Computed values

Q: What does rev-vdW-DF2 give for the band of the Si-O stretch of O bonded to Hf and Si (mixed with the C-C stretch of CH3 bonded to C; the higher in wavenumber of 2 such; one mode per cell) at the reacting site before the step (O)2Hf(NEtMe)2* + H2O → (O)2Hf(NEtMe)(OH)* + HNEtMe (earlier: Hf(NEtMe)4 binds at O-H and loses NEtMe as HNEtMe, then the grafted group loses NEtMe as HNEtMe to another O-H) on amorphous SiO2 surface model (OH coverage = 4.1 nm⁻²) (1.5 nm² supercell) (remark: not checked against measurements; one small patch, and a learned potential made the glass)?
A: The per-cell infrared absorption intensity for light polarized normal to the surface is 40 km/mol.